First-principles data

Co3Si2 in P-6m2
functional: r2SCAN+rVV10
remark: doubtful: it includes the strain energy of another functional's geometry
E_f: -0.25 eV atom⁻¹

rock-salt HfN in Fm-3m
functional: SevenNet-l3i5 (machine-learned potential)
E_f: -1.79 eV atom⁻¹
experimental value: formation enthalpy -368.84 kJ/mol (298 K)

Ta2MoCo in Fm-3m
functional: PET-OMat-S (machine-learned potential)
E_f: -0.13 eV atom⁻¹

TiZrSi in Cmcm
functional: DFT-r2SCAN
E_f: -0.70 eV atom⁻¹

Hf3CN in R32
functional: DFT (LDA)
remark: doubtful: it includes the strain energy of another functional's geometry
E_f: -1.24 eV atom⁻¹

MnAlSi in P4/nmm
functional: SevenNet-0 (machine-learned potential)
E_f: -0.38 eV atom⁻¹

PbGeSn2S2Se2 in P4/mmm, 1:1 superlattice
functional: DFT (LDA)
E_f: -0.42 eV atom⁻¹

TiCoPtCu in Pmmm
functional: optB86b-vdW
remark: doubtful: it includes the strain energy of another functional's geometry
E_f: -0.49 eV atom⁻¹